DFT results

crystal; space group; system; functional; remark; result
an S vacancy with added 2 H near the interface of amorphous Al2O3 on monolayer MoS2; -; 1.5 Å into the monolayer MoS2 from interface 1; HSE06+D3(BJ); one site in one model; total spin magnetization in charge state +2 0.00 μ_B
gas-phase protolysis Pt(MeCp)(CH3)3 + CH3C(O)OH → Pt(CH3C(O)O)(CH3)3 + MeCpH; -; MeCpH: 1-methylcyclopentadiene; ωB97X-D3(BJ); -; "length of the newly formed Pt–O bond in the first product 2.21 angstrom; first-product Mayer bond order for the newly created Pt–O bond 0.64; net atomic charge of Pt in the first product by Hirshfeld partitioning 0.57 e; r_H–C (new bond in product 2) 1.11 angstrom; BO_Mayer(H–C) of the new bond in product 2 0.92"
MoI4 adsorbed on Mo(110) precovered with 5.3 I per nm²; -; 1.12 nm² cell; RPBE//rev-vdW-DF2; "the same calculation in rev-vdW-DF2 missed its lab check on clean surfaces; an adsorbed state may be short-lived"; binding energy to the surface (negative if bound) 0.26 eV
magnesium cluster (n = 6) on a bare MgO(100) substrate; -; lowest form found, unreacted with the surface; r2SCAN+rVV10; "this method missed its lab check; a larger cell may hold a lower, longer shape"; "binding energy per atom relative to isolated adatoms (positive = bound) 0.38 eV; energy to remove one atom from the cluster as an isolated adatom 0.88 eV; formation energy per atom relative to the bulk metal 0.89 eV; Eb = (E_slab + n E_atom − E_cluster/slab)/n 0.93 eV; fragmentation energy, N → 4 + 2 atoms, both fragments adsorbed 1.19 eV; fragmentation energy, N → 3 + 3 atoms, both fragments adsorbed 1.40 eV"
amorphous ternary oxide containing gallium and zinc in a mole ratio of 1 to 2; -; "O atom (bonded to 1 Ga and 2 Zn; to 1 Ga and 3 Zn without the defect; 3.77 Å from the defect) at interstitial H (charge -1; as a hydroxyl; nearest metals Zn at 2.4 Å, Zn at 2.4 Å, Zn at 2.4 Å, Zn at 2.7 Å and Ga at 2.9 Å)"; DFT (r2SCAN); "not checked against measurements; a learned potential made the glass; it may ionize in a larger cell; metals trap two of the electrons, and in HSE06 such forms are almost never as stable as charge +1; includes a lasting rearrangement of the glass; without the cell's charged background, about 0.2 eV higher per unit of positive charge; with the core hole its sign may differ"; "initial-state O 1s core-level binding energy shift relative to the O average in the defect-free film -0.43 eV; O 1s binding energy shift in the initial-state approximation, relative to the same atom without the defect -0.21 eV"
the aqueous cleavage of the Si-O bond of Si(OSiH3)F2-OSiH3 (a cluster model of SiO2) by H3PO4 with H3O⁺; -; 3 further explicit waters, etchant at 1 mol/L, its parts already together, associative path; ωB97M-V/C-PCM//B3LYP-D4; "this method missed its lab check; in ωB97M-V/SMD it lies below a neighboring minimum, so is no barrier from that side"; relative Gibbs energy of TS2 (hydrogen transfer, 25 °C, separated reactants as zero) 67.3 kJ/mol
wurtzite CdSe (P63mc) with Br on 2.78% of the Se sites (4.9×10²⁰ cm⁻³); -; periodic array of neutral dopants, at the undoped r2SCAN+rVV10 lattice, no spin-orbit coupling; TASK on r2SCAN geometries; not checked against measurements; EF relative to the CB edge 0.945 eV
amorphous ternary oxide containing indium and gallium in a mole ratio of 1 to 5; -; "O atom (bonded to 3 Ga; 2.57 Å from the defect) at interstitial H (charge -1; as H on metal; nearest metals Ga at 1.6 Å, In at 2.1 Å, Ga at 3.0 Å, Ga at 3.0 Å and Ga at 3.3 Å)"; LAK on r2SCAN geometries; "such values missed their lab check; a learned potential made the glass; usually not the lowest form at this charge"; C_Q(¹⁷O) 4.01 MHz
pristine Al(111) slab; -; "band of the bend of CH bonded to two C and Ru (the 5th highest in wavenumber of 6 such; 2 modes per cell) at the reacting site after the step RuCp2 → Ru(C5H5)* + C5H5*, 1.1 nm² cell"; rev-vdW-DF2; "not checked against measurements; the product may have lower forms"; IR band intensity per simulation cell (electric field along the surface normal) 0.1 km/mol
CH3 on nickel-terminated δ-Ni2Si(100) (axes b < a < c) with a pre-existing PF3 coverage of 2.9 per nm²; -; 1.05 nm² cell; RPBE//rev-vdW-DF2; the same calculation in rev-vdW-DF2 missed its lab check on clean surfaces; "binding energy to the surface (negative if bound) -1.62 eV; shift in adsorption energy vs. the clean surface (positive if weaker) 0.02 eV"
a-SiO2 (4.1 OH/nm²); -; band of the antisymmetric Hf-Cl stretch of Cl bonded to Hf (one mode per cell) at the reacting site after the step O-H* + HfCl4 → O-HfCl3* + HCl, 1.5 nm² cell; r2SCAN+rVV10; "one small patch, and a learned potential made the glass; the product may have lower forms"; "average bond length for the stretching mode 2.391 angstrom; Cartesian IFC between the bonded atoms in the bond direction 9.9 eV/Å²"
monoclinic HfO2; -; (In(Hf)–Cu(i)) defect complex, charge +1, spin 1/2, about C1 symmetry, nucleus: In with 7 O at 2.11 to 2.38 Å and 1 Cu at 2.51 Å, part of the defect, 2.51 Å from the atom with the most spin; r2SCAN on HSE06 geometries; -; "CQ(¹¹⁵In) -109 MHz; site spin magnetisation (Voronoi-cell integration) -0.003 electrons"
hydroxylated β-Ga2O3(010) (5.8 terminal OH/nm², 5.8 bridging OH/nm²); -; "surface O atom (bonded to 2 Ga, and to Zr of the adsorbate; 1.6 Å below the adsorbate-free surface's top heavy atom) beside the adsorbed product of the step O-H* + Zr(NMe2)4 → O-Zr(NMe2)3* + HNMe2, coverage 0.73 per nm²"; PBEsol ΔSCF on r2SCAN+rVV10 geometries; "its lab check passed, but had no case like this; the product may have lower forms"; "binding energy Eb of the oxygen 1s level with respect to the vacuum level of the surface without adsorbates (calibrated to one measured line) 535.07 eV; O 1s core-level shift with respect to the substrate line -0.70 eV"
amorphous In-Ga-Zn-O (In:Ga:Zn = 2:3:1); -; O atom (bonded to 1 In, 1 Ga and 1 Zn at 1.89 to 2.11 Å), defect-free, quenched sample 6; HSE06 on r2SCAN geometries; "such values missed their lab check; a learned potential made the glass"; C_Q(¹⁷O) 4.99 MHz
amorphous In-Ga-Zn oxide (In:Ga:Zn = 5:1:3); -; "O atom (neighbours Ga at 1.86 Å (which has 4 O), In at 2.11 Å (5 O), In at 2.29 Å (5 O), In at 2.53 Å (6 O); 2.48 Å from the defect) at interstitial H (charge -1; as H on metal; nearest metals Zn at 1.7 Å, In at 1.9 Å, Zn at 2.5 Å, Ga at 2.9 Å and In at 3.2 Å)"; LAK on r2SCAN geometries; "such values missed their lab check; a learned potential made the glass; usually not the lowest form at this charge"; "C_Q(¹⁷O) 3.98 MHz; asymmetry parameter η of the electric field gradient tensor 0.82"
Ti3AlC(001)/m-HfO2(001)/Ti3AlC(001) stack; -; "O atom (bonded to 3 Hf at 2.01 to 2.12 Å; 2.6 Å from the defect's centre; 3.5 Å into the monoclinic HfO2(001) from the electrode's outer plane) at interstitial O (1.9 Å into the monoclinic HfO2(001) from the electrode's outer plane) in a stack"; PBEsol ΔSCF on r2SCAN geometries; "atoms' shifts narrowly missed their lab check; one small model of the interface; the stack's own moments are left out; the shift's zero is unsure by a few tenths of an eV"; "O 1s core-level shift relative to the mean binding energy 3 to 5.5 Å from the metal in defect-free monoclinic HfO2(001) -0.43 eV; initial-state component of the O 1s CLS vs. the mean line in pristine m-HfO2(001) at 3–5.5 Å from the metal -0.39 eV; O 1s final-state shift relative to the mean line of defect-free monoclinic HfO2(001) between 3 and 5.5 Å from the metal -0.04 eV"
oxidative addition NiCl2(g) + CH3CH2I(g) → Ni(C2H5)Cl2I(g); -; -; ωB97X-D3(BJ); -; "entropy change from separated reactants to the triplet-path TS at 298 K and 1 bar -149.1 J/(mol K); ΔE_ZPE (triplet TS minus separated reactants) -0.9 kJ/mol"
amorphous ternary oxide containing indium and gallium in a mole ratio of 1 to 1; -; "Ga atom (with a share of the trapped electrons; neighbours O at 1.86, 1.87 and 1.91 Å; nearest metal In at 2.60 Å; 4.75 Å from the defect) at interstitial H (charge -1; as a hydroxyl; nearest metals In at 2.4 Å, Ga at 2.6 Å, In at 2.8 Å, Ga at 3.1 Å and Ga at 3.3 Å)"; DFT (r2SCAN); "a learned potential made the glass; metals trap two of the electrons, and in HSE06 such forms are almost never as stable as charge +1"; additional s electron count in the atom's sphere compared with its defect-free value 0.10
V_O near the amorphous-Al2O3/SnO(001) interface; -; 7.6 Å into the SnO from interface 2, at a site bonded to 4 Sn; TASK; "one site in one model; one charge is only metastable; the same calculation in HSE06 missed its lab check"; thermodynamic charge transition level ε(+1/0) referenced to the SnO valence band maximum -0.16 eV
CoAl; No. 221; in shear on (112) along [-1-11], other stresses relaxed; RPBE; not checked against measurements; engineering shear strain at peak shear stress 35 %
amorphous In-Ga oxide (In:Ga = 1:2); -; "In atom (bonded to 5 O; 3.45 Å from the defect) at interstitial H (charge -1; as H on metal; nearest metals In at 1.8 Å, Ga at 2.3 Å, Ga at 2.5 Å, In at 3.0 Å and In at 3.1 Å)"; DFT (r2SCAN); "such values missed their lab check, which had only other elements; a learned potential made the glass; usually not the lowest form at this charge"; "C_Q(¹¹⁵In) 330 MHz; asymmetry parameter η of the electric field gradient tensor 0.86"
Sc in place of one Ti atom 4.2 Å below the Al-terminated γ-TiAl(110) surface; -; indices of the four-atom cell; r2SCAN+rVV10 on rescaled rev-vdW-DF2 geometries; "the same calculation in rev-vdW-DF2 missed its lab check on pure metals; the slab may have a lower magnetic state"; energy to replace one titanium atom with scandium using the elemental solids as reservoirs 0.32 eV
Si self-diffusion along the Σ5 (001) twist grain boundary in diamond-cubic Si; -; charge 0; DD-PBE0; not checked against measurements; "vacancy migration barrier along [310] (Si vacancy) 1.85 eV; vacancy migration barrier along [-130] (Si vacancy) 1.85 eV; Si SIA migration energy along [310] 0.96 eV; Si SIA migration energy along [-130] 1.14 eV"
InN (hexagonal, P63mc) with 6.25% Si occupancy on the In site (2.0×10²¹ cm⁻³); -; periodic array of neutral dopants, at the undoped r2SCAN lattice, no spin-orbit coupling; DFT (r2SCAN); the same calculation in HSE06 missed its lab check; "height of the Fermi level above the valence band top 1.941 eV; increase in the optical absorption threshold energy 2.140 eV; optical effective mass of electrons m*_opt 0.623 m0; Drude plasma frequency 2.11 eV"